With RPBE+D4, we obtain for Al diffusion along the coincidence interface of Cu(111) with two sheets of graphene (matched at 12:13 surface cells, rotated by 16.1°, graphene strained by -1.5% and -1.5%) (remark: the same calculation in r2SCAN missed its lab check; an idealized interface) an Em(Al_Cu–V_Cu) along [-101] of 0.73 eV and an Em(Al_Cu–V_Cu) along [1-21] of 0.73 eV.